Calculated properties

r²SCANh gives RaW3O10 in P21/c a magnetization M of 0.00 μB per atom.

r²SCAN predicts that orthorhombic Er₂CuSe in Cmcm, no. 63 (remark: 4f moments left out) has a magnetization M of 0.00 μB per atom.

r²SCAN0 predicts that tetragonal strontium aluminum tantalate (Sr₂AlTaO₆) in P4/mmm, no. 123 has a magnetization M of 0.00 μB per atom.

r²SCAN gives tetragonal CuTlAs in P4/nmm, no. 129 a magnetization M of 0.00 μB per atom.

r²SCAN predicts that Hf4C3O in R-3m has a magnetization M of 0.00 μB per atom.

r²SCAN+U gives GaCr(BO3)2 in R-3 a magnetization M of 0.30 μB per atom.

PBEsol gives orthorhombic Rb₃Au₄ in Cmcm, no. 63 a magnetization M of 0.00 μB per atom.

PBEsol predicts that tetragonal Zr₂Ni in I4/mcm, no. 140 has a magnetization M of 0.00 μB per atom.